rVV10 predicts that a sheet of NbMoS3Se in Cm (2 layers) has an average DOS within approximately ±0.2 eV of the Fermi level of 0.418 states/eV per atom, a spin polarization around the Fermi energy of 10.15 % and a largest single-site spin moment (m_max) of 0.097 μB.
PET-MAD-S 1.6 (machine-learned potential) gives Ag₆BiSbS₄Se₄ in P1 a B_0 of 26 GPa.
r2SCAN+SOC gives the Sr_Ba (q = 0) defect in BaSr₂Mg in C2/m (calculated in a cell of 32 atoms) an average DOS within approximately ±0.4 eV of the Fermi level of 1.104 states/eV per atom.
HSE06 hybrid DFT predicts that the (100) surface of CeOsSi3 in I4mm (6.2 Å film) (remark: doubtful: it includes the strain energy of another functional's geometry) has a γ_surf of 1.7 J m-2.